First-principles data

wurtzite gallium(III) nitride, calcium-for-gallium substitution neighboring an indium-for-gallium substitution, charge +1, spin 1, about Cs symmetry, nucleus: Ga with 4 N at 1.93 to 1.95 Å, 4.67 Å from the atom with the most spin, mean of 2 alike / DD-PBE0 on HSE06 geometries (remark: the sign means little, as η is near 1) / quadrupole coupling eQVzz/h of ⁶⁹Ga 4.92 MHz